First-principles data

formula; symmetry; functional; remark; result
monoclinic Zn2PN3; Cc; r2SCAN; -; "mass per unit volume 5.42 g/cm3; E_compound − E_competing phases 29 meV/atom; cohesion energy 3.97 eV/atom"
trigonal GeRuSiO6; P-31m; r2SCAN; the magnetic order is undecided; total magnetic moment per atom 0.00 Bohr magnetons per atom